Simulation summary

Task: estimate the DFT-r2SCAN result for the (010) surface of TaWSi in Ima2 (12.0 Å film).
Answer: work function 3.87 eV

Task: estimate the optPBE-vdW result for a (112̄0)-oriented Ba₂PtNi surface in R3m, no. 160 (d_slab = 4.3 Å).
Answer: work function 2.92 eV

Q: What does PBEsol+D3 give for a thin film exposing the (110) face of CaHg (thickness of about 10 Å, with substitution of the outermost Hg by Zn)?
A: The work function is 3.13 eV.

Q: What does DFT-HSE06 give for a (101̄0)-oriented Pt₃Cu₂ surface in P3̄m1, no. 164 (d_slab = 4.7 Å) (remark: doubtful)?
A: The work function is 5.26 eV.

Q: What does DFT-PBEsol give for a (100)-oriented YPtAu₂ surface in I4/mmm, no. 139 (d_slab = 6.1 Å)?
A: The work function is 4.45 eV.

Q: What does HSE12 give for a (001)-oriented CrIr₂ surface in Cmcm, no. 63 (d_slab = 6.4 Å)?
A: The work function is 5.35 eV.

Q: What does DFT-PBEsol give for a (101̄0)-oriented Y₃NiGa₃Sn₂ surface in P6̄2m, no. 189 (d_slab = 12.4 Å)?
A: The work function is 3.47 eV.

Task: estimate the DFT-PBEsol result for the (100) surface of LaPd5Al2 in I4/mmm (10.4 Å film).
Answer: work function 4.18 eV

Q: What does DFT-PBEsol give for a (100)-oriented TaNb₂Al₉ surface in C2/m, no. 12 (d_slab = 8.5 Å)?
A: The work function is 4.18 eV.

Q: What does rMS-RPBEl give for a (110)-oriented Y₃ScAg₂ surface in P4/mmm, no. 123 (d_slab = 10.1 Å)?
A: The work function is 2.94 eV.

Q: What does vdW-DF2 give for a (110)-oriented Y₃CoTe surface in P2₁/m, no. 11 (d_slab = 13.8 Å)?
A: The work function is 3.58 eV.

Task: estimate the DFT-r2SCAN result for a (010)-oriented Al₂Cu surface in P2₁/m, no. 11 (d_slab = 8.4 Å).
Answer: work function 4.31 eV